DFT (r2SCAN) run on Ni3Si (trinickel silicide) (Pm-3m, #221), L1_2 structure, uniaxial tension along [111], all other stress components relaxed (remark: past the first instability in r2SCAN) finished: transverse strain ε_⊥ orthogonal to [1-10] and the load under an applied tensile strain of 25% = -3.3 %, transverse strain ε_⊥ orthogonal to [1-10] and the load under an applied tensile strain of 27.5% = -3.4 %
hybrid DFT (HSE06) run on baddeleyite-type hafnium(IV) oxide, Sn substitutional on Hf next to a Nb substitutional on Hf (Sn_Hf–Nb_Hf), ground-state configuration in each charge state (remark: the supercell may bias an open shell's anisotropy; not checked against measurements) finished: shift of the defect formation energy on -1.5% hydrostatic volume change, q = -2, Fermi level pinned at the valence band maximum = 259 meV, shift of the defect formation energy on +1.5% hydrostatic volume change, q = -2, Fermi level pinned at the valence band maximum = -238 meV, strain-induced shift in formation energy under -2% in-plane biaxial strain on (001), q = -2, E_F = E_VBM = 513 meV, strain-induced shift in formation energy under +2% in-plane biaxial strain on (001), q = -2, E_F = E_VBM = -541 meV, change in defect formation energy at -1% strain under uniaxial stress along [100], charge state -2, Fermi level at the VBM = 161 meV, change in defect formation energy at +1% strain under uniaxial stress along [100], charge state -2, Fermi level at the VBM = -167 meV
r²SCAN+rVV10 run on (101) face of α-cristobalite (SiO2) bearing 4.9 single silanols (≡Si–OH) per square nanometre, reaction O-AlMe2* + AcOH → O-AlMe(OAc)* + CH4 (co-reactant's ligand exchange; following O-H* + AlMe3 → O-AlMe2* + CH4; the grafted Al is bonded to one O and one OH of the surface), 1.63 nm² surface cell finished: product bond length r(Al–O) for the newly formed bond = 1.89 Å
r²SCAN on PBEsol geometries run on Al (aluminium) (Fm-3m, #225), random substitution of aluminum by sulfur, c = 12.0/100 per lattice site (remark: the lattice partly rebuilt itself on relaxing; a cell changed shape, which a film might not allow) finished: approximate percentage of the projected density of states at E_F on Al atoms = 85 %, approximate percentage of the projected density of states at E_F on S atoms = 15 %
DFT (r2SCAN) run on amorphous In-Ga oxide (In:Ga = 2:1), In atom (with a share of the trapped electrons; neighbours O at 2.19, 2.22, 2.28 and 2.42 Å; nearest metal Ga at 2.94 Å; 1.74 Å from the defect) at an O vacancy (charge 0; the missing O was bonded to 3 In; nearest metals In at 1.7 Å, In at 2.0 Å, In at 2.2 Å, In at 3.2 Å and In at 3.3 Å) (remark: not checked against measurements; a learned potential made the glass; with the core hole its sign may differ) finished: initial-state In 1s core-level binding energy shift relative to the In average in the defect-free film = 0.65 eV, defect-induced initial-state shift in the In 1s binding energy of the same atom = 0.69 eV
HSE06-D3(BJ)//r²SCAN+rVV10 with a ωB97M-V cluster correction run on β-phase Si3N4(0001) at coverages of 6.0 NH2 nm⁻² and 6.0 NH nm⁻², reaction Si-N-H* + TaCl5 → Si-N-TaCl4* + HCl (next cycle's ligand exchange; following N-H* + SiCl4 → N-SiCl3* + HCl and then N-SiCl3* + NH3 → N-SiCl2(NH2)* + HCl and then N-SiCl2(NH2)* + NH3 → N-SiCl(NH2)2* + HCl and then N-SiCl(NH2)2* + NH3 → N-Si(NH2)3* + HCl; the grafted Si is bonded to one NH of the surface), 1.50 nm² surface cell (remark: r2SCAN+rVV10 missed its lab check on barriers; a higher saddle may lie on the way) finished: activation energy E_a measured from the adsorbed state = 1.08 eV, saddle-point energy relative to the reactant asymptote = -0.88 eV, barrier for the reverse step from an intermediate = 0.36 eV, largest energy rise from any state to any later state along the reaction coordinate, including product desorption = 1.08 eV
r²SCAN-D4//ωB97X-D3(BJ) run on gas-phase dissociative electron attachment e⁻ + YCp2(SiH3) → YCp2 + SiH3⁻ (remark: not checked against measurements) finished: reaction threshold energy from thermochemistry at 0 K = 1.37 eV
HSE06-D3//r²SCAN+rVV10 run on Si(OEt)4 adsorbed on fluorinated bixbyite Y2O3(111), with 3.1 bridging F per nm², 0.52 intact molecules per nm² (remark: not checked against measurements) finished: E_ads (negative for stable adsorption) = -2.77 eV
DFT (r2SCAN) run on monoclinic ZrO2 (P21/c), Ti on Zr's site next to interstitial O, charge +2, atom: O with 2 O at 1.46 to 1.48 Å, 1 Ti at 2.22 Å and 1 Zr at 2.69 Å, part of the defect finished: ground-state partial charge on oxygen from Bader analysis = -0.14 e
r²SCAN+rVV10 run on W(CO)6 adsorbed on the clean Pt(111) surface, 0.94 intact molecules per nm² (remark: the program warned about an electronic state; at best metastable, as a reacted form is lower in r2SCAN+rVV10) finished: shortest adsorbate–surface C–Pt distance = 1.95 Å, largest adsorption-induced change in W-C bond length = 0.230 Å, largest adsorption-induced change in C-O bond length = 0.025 Å
PBEsol on r²SCAN+rVV10 geometries run on ferroelectric orthorhombic (Pca2_1) Hf0.5Zr0.5O2(001) sandwiched between RuAl(110) electrodes under short-circuit conditions, 8 cation planes thick, ordered alloy, CsCl-type RuAl strained to fit the film, abrupt single-domain model, polarization counted from cubic fluorite, with 1 O added for each outermost cation at its top interface (remark: not checked against measurements; an electrode reconstructed) finished: average electron barrier of the two contacts, poled up minus poled down = -0.11 eV, E_up − E_down per unit area = -0.34 J/m^2
HSE06//r²SCAN+rVV10 run on H-covered 4H-SiC(0001) face (H:Si = 1:1 in the top layer) after 6.1 H per nm² are replaced by I, surface unit cell of 0.98 nm² (remark: on the hexagonally stacked one of this polytype's two terraces; r2SCAN+rVV10 missed its lab check on level shifts) finished: valence band edge of the top half of the slab, referenced to the vacuum level = -5.63 eV, E_CBM − E_vac for the slab's top half = -3.47 eV
HSE06+D3(BJ)//r²SCAN+rVV10 run on 6-atom Mn cluster on the bare InP(110) surface, lowest-energy structure found, unreacted with the surface (remark: the same calculation in r2SCAN+rVV10 missed its lab check; the intact adatom is only metastable; a larger cell may hold a lower, longer shape; rests on an intact structure that is metastable against reacting with the surface; the program warned about an electronic state; the flat form isn't level) finished: energy gain per atom on clustering of isolated adatoms (positive if clustering is favorable) = 0.18 eV
DFT (PBEsol) run on O at the Σ5 (001) twist grain boundary in fcc Rh, one solute atom per 0.72 nm² (remark: the same calculation in r2SCAN missed its lab check) finished: minimum segregation energy over all sites, relative to an interstitial site in bulk Rh (negative if bound) = -1.49 eV
LC-ωPBE-D3(BJ)/SMD//B3LYP-D4 run on Ge-Ge bond cleavage in Ge(GeH3)(OH)2-GeH3 (a cluster model of germanium) by OH⁻ in aqueous solution, with 6 extra explicit water molecules and 1 M etchant, via an associative route (remark: this method missed its lab check) finished: ΔG of the reactant complex vs. separated reactants (25 °C) = 3.7 kJ mol⁻¹, G_rel of the Ge–O bond-forming, H-transfer transition state TS1 (25 °C, zero at separated reactants) = 31.8 kJ mol⁻¹, free energy of intermediate 1 (adduct) at 25 °C with respect to the separated reactants = 15.3 kJ mol⁻¹, ΔG‡ of TS2 (Ge–Ge scission, 25 °C) measured from the separated reactants = 72.9 kJ mol⁻¹, relative Gibbs energy ΔG of INT2 (bond cleaved, incoming group bound to the central atom, 25 °C, separated reactants as zero) = 61.9 kJ mol⁻¹, ΔG‡ for H transfer via TS3 measured from the separated reactants at 25 °C = 74.3 kJ mol⁻¹
harmonic transition-state theory on RPBE//rev-vdW-DF2 run on splitting of Al(CH3)3* into Al(CH3)2* and CH3* on the aluminum-terminated (110) face of Al3Ti already carrying 8.6 adsorbed bromine atoms per square nanometer, 1.4 nm² surface supercell (remark: the layer has a lower arrangement that the search missed; the surface itself rearranges; counts from the reactant's rearranged layer; the top may be too high, as its layer is in a higher form than the reactant's; may include a further rebuilding of the surface; any barrier to entering the layer is left out) finished: log10 of the reactive sticking coefficient at 300 °C, neglecting site blocking by the layer = -18.6
PBEsol on HSE06 geometries run on HfZrO4 (Pc), C on O's site next to Si on Hf's site, polar orthorhombic phase, Hf and Zr in alternate (001) planes, charge +1, spin 1/2, on the O site with 2 Hf and 1 Zr at a mean 2.11 Å, about C1 symmetry, nucleus: O with 1 Si at 1.66 Å and 2 Zr at 2.10 to 2.20 Å, 2.76 Å from the atom with the most spin finished: ¹⁷O A_iso = -11.1 MHz, uniaxial hyperfine constant b of the oxygen-17 nucleus (A∥ = a + 2b) = -4.47 MHz, C_Q(¹⁷O) = -2.04 MHz, net unpaired spin inside the atomic Voronoi polyhedron = 0.031 electrons
r²SCAN+rVV10 with PBEsol's Born charges and ε∞ run on rutile-phase TiO2 doped substitutionally with 2 In in place of Ti and interstitially with 2 H per 8 formula units, lowest arrangement found, stress-free, space group Pm, the ideal rutile cell's axes a ≤ b, single domain at 0 K and fixed strain (remark: this method missed its lab check; another form of the cell is lower in this method; the cell is polar, so this may be a frozen ferroelectric's response; undoped rutile TiO2 comes out much too soft) finished: lowest principal value of the static dielectric constant κ = 23.8, second-largest principal static dielectric constant = 49.6, max. principal static k-value = 120
ωB97M-V//ωB97X-D3(BJ) run on gaseous TiPh(OMe)3, name: trimethoxo(phenyl)titanium finished: E(cation//cation) − E(cation//neutral) = -0.57 eV
PBE0-D3(BJ) on r²SCAN+rVV10 geometries run on glassy ZnSnO3, one Ne atom, guest in the most stable position of one cell, its centre 2.44 Å from the nearest atom of the empty glass, nearest guest–host pair Ne–O at 2.53 Å (remark: not checked against measurements; a learned potential made the glass; the energy may include a settling of the glass) finished: ΔE_sol (free gas → dissolved state, negative if exothermic) = 0.48 eV
LAK with a full core hole on r²SCAN geometries run on amorphous In-Ga-Zn oxide (In:Ga:Zn = 2:1:2), O atom (of a hydroxyl; neighbours Zn at 2.03 Å (which has 5 O), Zn at 2.20 Å (4 O), In at 2.28 Å (5 O); H at 0.968 Å; 0.97 Å from the defect) at interstitial H (charge +1; as a hydroxyl; nearest metals Zn at 2.5 Å, Zn at 2.6 Å, In at 2.8 Å, In at 2.8 Å and In at 3.2 Å), 1 eV broadening, energy scale calibrated to ZnO's measured peak (remark: such values missed their lab check; a learned potential made the glass; includes a lasting rearrangement of the glass) finished: O K-edge XANES onset energy at σ = 0.25 Mb = 533.12 eV, centre of gravity of the oxygen K-edge X-ray absorption spectrum over 528–548 eV = 539.24 eV, X-ray absorption peak energy E_p (O K edge, 1st of 3 peaks) = 535.6 eV, photon energy of O K-edge absorption peak 2 of 3 = 538.4 eV, energy position of peak 3 of 3 in the O K-edge absorption spectrum = 545.1 eV
r²SCAN on HSE06 geometries run on theta-aluminum(III) oxide, H interstitial defect next to a Mg substitutional on Al (H_i–Mg_Al), charge +1, spin 1/2, on the Al site with 6 O at a mean 1.93 Å, about C1 symmetry, nucleus: O with 2 Al at 1.73 Å and 1 Mg at 1.94 Å, 2.82 Å from the atom with the most spin (remark: HSE06, which gave the structure, may spread the hole too far) finished: C_Q(¹⁷O) = 2.75 MHz, net unpaired spin inside the atomic Voronoi polyhedron = 0.044 electrons
harmonic transition-state theory on optB88-vdW//rev-vdW-DF2 run on AlFI_ads → AlI_ads + F_ads on aluminum-terminated NiAl(100) (remark: the same calculation in rev-vdW-DF2 missed its lab check on barriers) finished: log10 k_fwd (s⁻¹) at 200 °C = 9.6, log10 k_fwd (s⁻¹) at 300 °C = 10.1, log10 k_fwd (s⁻¹) at 400 °C = 10.5, common logarithm of the rate constant of the back reaction in s⁻¹ per site, at 300 °C and unit coverages = 6.3
RPBE//r²SCAN+rVV10 run on pristine rutile SnO2(110), ligand transfer O* + Hacnac → O-H* + acnac* (acnac = 4-iminopent-2-en-2-olate), which hands acnac to a top Sn atom (originally bonded to 5 O), surface unit cell of 1.29 nm² (remark: not checked against measurements; sensitive to the slab's thickness) finished: E_a from the adsorbed state = 0.23 eV, saddle-point energy relative to the separated reactants = -0.41 eV, barrier height for the reverse reaction = 0.40 eV
optB88-vdW//rev-vdW-DF2 run on SiH3Br* → SiH3* + Br* elementary reaction on Si-terminated ZrSi2 ((021) facet, axes c < a < b) (remark: not checked against measurements) finished: reaction energy E_rxn, non-interacting separate adsorbates = -1.60 eV
ωB97M-V/SMD//B3LYP-D4 with no outer waters run on [CeF3(H2O)4] dissolved in water, distorted pentagonal bipyramidal, doublet finished: HOMO level = -8.020 eV, LUMO level (possibly a diffuse orbital) = 0.379 eV, solvation free energy (continuum model) = -265.6 kJ mol⁻¹, dipole magnitude = 18.84 D
r²SCAN ΔSCF on HSE06 geometries run on model 4 of the polar SiO2/4H-SiC interfaces, O atom (bonded to 1 H at 0.97 Å and 2 Si at 1.76 to 1.87 Å; bonded to the added H; 1.0 Å into the amorphous SiO2 from the interface at the Si face (0001) of 4H-SiC) at a regular C-C bond with added 2 H (charge +2; 0.1 Å into the 4H-SiC from the interface at the Si face (0001) of 4H-SiC) in a stack (remark: atoms' shifts narrowly missed their lab check; one small model of the interface; a bond of the stack has broken; the named bond stays whole, and another breaks) finished: O 1s BE shift vs. the same atom without the defect = 4.07 eV
HSE06 on r²SCAN geometries run on silicon-doped GaAlAs2 (P-4m2) with [Si_As] = 1.4×10²¹ cm⁻³ (6.25% of that sublattice), ordered alloy, periodically repeated neutral dopants, lattice constants fixed at the undoped r2SCAN values, no SOC (remark: this method missed its lab check) finished: energy upshift ΔE of the fundamental absorption edge = 0.274 eV, hole optical effective mass = 0.480 mₑ, unscreened plasma frequency = 1.98 eV
HSE06 on r²SCAN geometries run on cubic SrTiO3 (Pm-3m) doped with Ta on 12.5% of the Ti sites (2.1×10²¹ cm⁻³), neutral dopants on a regular lattice, r2SCAN cell of the dopant-free crystal, SOC off (remark: this method missed its lab check; forms that distort the whole host were lower) finished: m*_opt (undoped host, rigid bands, same electron concentration) = 0.729 mₑ, unscreened plasma frequency ħω_p (rigid-band model of the undoped host, same electron density) = 1.99 eV
DFT (PBEsol) run on Mn_3 on θ-TaN(0001) terminated by 1 ML NH at the next N sites, without surface reaction (remark: the same calculation in r2SCAN+rVV10 missed its lab check; rests on an intact structure that is metastable against reacting with the surface; an idealized termination) finished: E_upright/heaped − E_flat = 1.06 eV
transition-state theory on r²SCAN+rVV10 run on glassy Al3O3N, reaction Al-N + H2 → Al-H + H-N of one molecule with one Al-N bond, r(Al–N) = 1.92 Å, one bond selected for low E_TS, attacked Al CN = 1 (O) + 3 (N), leaving N CN = 4 (Al), θ(Al–N–Al) = 101°/106°/133° to this bond (remark: not checked against measurements; a learned potential made the glass; other bonds change too; the search is unsure in glasses with a metal; no tunnelling or back reaction) finished: log10 of the first-order rate constant in s⁻¹ at 400 °C for a molecule adjacent to the bond = 6.7, lg r at 400 °C (reaction frequency r per bond in s⁻¹, gas uptake equilibrated at 1 bar) = -5.2, log10 of the first-order rate constant in s⁻¹ at 900 °C for a molecule adjacent to the bond = 9.0, lg r at 900 °C (reaction frequency r per bond in s⁻¹, gas uptake equilibrated at 1 bar) = -0.2
binary-encounter-Bethe (BEB) theory on G0W0 levels//ωB97X-D3(BJ) run on gaseous Si(iBu)Cl3, name: trichloro(isobutyl)silane (remark: not checked against measurements) finished: peak position of the electron-impact ionization cross section = 70 eV